r2SCAN+rVV10 gives a Pm-3m ScAl3 (110)/I4/mcm Mo5Si3 (110) junction an ideal work of separation of 3.31 J m-2, a shortest distance across the interface of 2.45 Å and a work function difference (ScAl3 minus Mo5Si3) of -0.480 eV.
r2SCAN+rVV10 gives a Cmc2_1 MoP2 (010)/Cmcm NbB (010) junction an ideal work of separation of 3.62 J m-2, a shortest distance across the interface of 2.01 Å and a work function difference (MoP2 minus NbB) of 0.873 eV.
r2SCAN+rVV10 predicts that Fd-3m MgIn2S4(100) on Pm-3m CsPbCl3(100) has an ideal work of separation of 0.651 J m-2, a shortest distance across the interface of 2.57 Å and an interfacial dipole shift of 0.727 eV.
r2SCAN+rVV10 predicts that a P6_3/mcm Ti5Si3 (10-10)/P-31m BaSb2O6 (10-11) junction (remark: this method failed a lab check: work of separation) has an ideal work of separation of 4.19 J m-2.
r2SCAN+rVV10 predicts that an I-42d AgInS2 (110)/Fm-3m PbTe (110) junction has an ideal work of separation of 0.549 J m-2, a shortest distance across the interface of 2.77 Å and an interfacial dipole shift of 1.10 eV.
r2SCAN+rVV10 predicts that an Im-3m Na (110)/F-43m ZnSe (110) junction (remark: this method failed a lab check: work of separation) has an ideal work of separation of 0.630 J m-2.
r2SCAN+rVV10 gives a F-43m GaSb (111)A/P-42_1m BaSe3 (100) junction an ideal work of separation of 1.20 J m-2, a shortest distance across the interface of 2.38 Å and an interfacial dipole shift of -0.646 eV.
r2SCAN+rVV10 predicts that an I-42d ZnGeP2 (101)/R-3m B6P (01-12) junction has an ideal work of separation of 2.18 J m-2, a shortest distance across the interface of 1.93 Å and an interfacial dipole shift of -0.188 eV.
r2SCAN+rVV10 predicts that a P2_1/m Ta2Se3 (10-1)/Amm2 BaTiO3 (010) junction (remark: this method failed a lab check: work of separation) has an ideal work of separation of 0.669 J m-2.
r2SCAN+rVV10 gives a P6_3/mmc Sc2O2S (0001)/P-3m1 SnSe2 (0001) junction an ideal work of separation of 0.266 J m-2, a shortest distance across the interface of 3.11 Å and an interfacial dipole shift of -0.131 eV.
r2SCAN+rVV10 gives a Fm-3m NdSe (100)/P-62m SrAs (10-10) junction (remark: this method failed a lab check: work of separation) an ideal work of separation of 0.988 J m-2.
r2SCAN+rVV10 gives a Fm-3m NaI (100)/P3_121 Te (10-10) junction an ideal work of separation of 0.218 J m-2, a shortest distance across the interface of 3.41 Å and an interfacial dipole shift of -0.0520 eV.
r2SCAN+rVV10 gives Fm-3m ZrO2(110) on F-43m InP(110) an ideal work of separation of 0.781 J m-2, a shortest distance across the interface of 2.08 Å and an interfacial dipole shift of -1.61 eV.
r2SCAN+rVV10 predicts that a P6_3/mmc Zr (0001)/Pm-3m SrZrO3 (100) junction, fit 3 (remark: this method failed a lab check: work of separation) has an ideal work of separation of 2.07 J m-2.
r2SCAN+rVV10 gives a F-43m BN (110)/P6_3mc GaN (11-20) junction an ideal work of separation of 0.844 J m-2, a shortest distance across the interface of 1.56 Å and an interfacial dipole shift of 0.513 eV.
r2SCAN+rVV10 predicts that a Cmcm Fe3Al2Si4 (010)/F-43m InAs (110) junction (remark: this method failed a lab check: work of separation) has an ideal work of separation of 1.67 J m-2.
r2SCAN+rVV10 predicts that Fm-3m ScN(100) on P42/mnm TiO2(100) has an ideal work of separation of 0.558 J m-2, a shortest distance across the interface of 2.34 Å and an interfacial dipole shift of -1.22 eV.
r2SCAN+rVV10 predicts that a Fm-3m Pt (100)/Fm-3m CaTe (100) junction (remark: this method failed a lab check: work of separation) has an ideal work of separation of 2.07 J m-2.
r2SCAN+rVV10 gives an Im-3m Nb (110)/I4/mcm Ta2B (211) junction an ideal work of separation of 5.27 J m-2, a shortest distance across the interface of 2.27 Å and a work function difference (Nb minus Ta2B) of 0.0332 eV.
r2SCAN+rVV10 gives a Pmmn CuTe (001)/I-42d CuInTe2 (001) junction (remark: this method failed a lab check: work of separation) an ideal work of separation of 0.165 J m-2.
r2SCAN+rVV10 gives a Pnma Ni2Ge (001)/Fm-3m TaN (100) junction an ideal work of separation of 3.08 J m-2, a shortest distance across the interface of 1.93 Å and a work function difference (Ni2Ge minus TaN) of 1.76 eV.
r2SCAN+rVV10 gives an I4/mmm WSi2 (101)/R-3m Sr3P2O8 (01-15) junction, fit 2 (remark: this method failed a lab check: work of separation) an ideal work of separation of 0.710 J m-2.
r2SCAN+rVV10 predicts that R3m MoS2(0001) on R-3m AgScO2(0001) has an ideal work of separation of 1.02 J m-2, a shortest distance across the interface of 2.33 Å and an interfacial dipole shift of 0.723 eV.
r2SCAN+rVV10 predicts that a Pm-3m TmTl (100)/R-3m SnSb2Te4 (0001) junction, fit 2 (remark: this method failed a lab check: work of separation) has an ideal work of separation of 2.69 J m-2.
r2SCAN+rVV10 predicts that a Cmc2_1 K2Se3 (110)/R-3m NaLuS2 (0001) junction has an ideal work of separation of 0.523 J m-2, a shortest distance across the interface of 2.80 Å and an interfacial dipole shift of 1.01 eV.
r2SCAN+rVV10 predicts that a Fd-3m Ge (100)/P4_2/mnm MgH2 (100) junction has an ideal work of separation of 0.907 J m-2, a shortest distance across the interface of 1.59 Å and an interfacial dipole shift of 0.496 eV.
r2SCAN+rVV10 predicts that a P4_2/mnm MgTa2O6 (100)/Pm-3m BaSnO3 (100) junction has an ideal work of separation of 1.41 J m-2, a shortest distance across the interface of 1.85 Å and an interfacial dipole shift of 1.60 eV.
r2SCAN+rVV10 predicts that a Fd-3m LiGa (111)/Fm-3m K2O (111) junction (remark: this method failed a lab check: work of separation) has an ideal work of separation of 1.16 J m-2.
r2SCAN+rVV10 gives a P-3m1 Ta2C (01-11)/P6_3/mmc K3As (0001) junction (remark: this method failed a lab check: work of separation) an ideal work of separation of 1.05 J m-2.
r2SCAN+rVV10 gives a Pnma NaMgF3 (010)/Cmce P (010) junction an ideal work of separation of 0.318 J m-2, a shortest distance across the interface of 2.91 Å and an interfacial dipole shift of 0.0566 eV.
r2SCAN+rVV10 predicts that a Fddd TiGe2 (010)/P-3m1 BaMg2P2 (10-11) junction, fit 3 (remark: this method failed a lab check: work of separation) has an ideal work of separation of 0.853 J m-2.
r2SCAN+rVV10 gives a Fd-3m LaNi2 (110)/R-3m NaInSe2 (01-12) junction (remark: this method failed a lab check: work of separation) an ideal work of separation of 1.96 J m-2.